{"formula": "MnP-type NiSi", "sg": "Pnma", "case": "+1% biaxial strain in the (100) plane", "xc": "MS-PBEl", "remark": "doubtful", "N(E) within ~0.2 eV of EF [states/eV per atom]": 0.232}
{"formula": "ordered Sc2Te1.75S1.25", "sg": "No. 5", "xc": "r²SCAN", "ρ [g/cm3]": 4.437, "nearest-neighbor distance averaged over all atoms [Å]": 2.668, "a [Å]": 10.84, "b [Å]": 8.149, "c [Å]": 13.11, "lattice parameter β (conventional cell) [degrees]": 114.1}
{"formula": "MgLa3Y2", "sg": "No. 123", "xc": "OFR2", "calculated energy band gap [eV]": 0.00}
{"formula": "LiAg2Cu2", "sg": "Cmcm", "xc": "r²SCAN", "remark": "doubtful: the cell and its end members may not have kept one structure", "ΔE_mix vs. I4/mmm Ag3Cu2 and I4/mmm Li3Cu2 [meV atom⁻¹]": -81.38}
{"formula": "HfCrSi2C4", "sg": "P3m1", "case": "on the lattice of HfTaSi2C4", "xc": "r²SCAN", "lowest q = 0 optical phonon frequency ν_opt (minus sign if imaginary) [cm-1]": 65.86}
{"formula": "TiNbVW", "sg": "No. 216", "case": "+1.5% equibiaxial strain in (001)", "xc": "vdW-DF3-opt2", "atomic volume [A^3/atom]": 15.9}
{"formula": "CsScS2", "sg": "No. 194", "case": "-1.5% uniaxial deformation along [1-100]", "xc": "GGA-PBEsol", "lowest q = 0 optical phonon frequency ν_opt (minus sign if imaginary) [cm-1]": 50.07}
{"formula": "CoMoCu", "sg": "No. 129", "xc": "PET-OMat-S (machine-learned potential)", "Hill shear modulus [GPa]": 36.69, "VRH Young's modulus [GPa]": 103.4, "c11 [GPa]": 221.0, "c12 [GPa]": 212.3, "c13 [GPa]": 139.6, "c33 [GPa]": 273.6}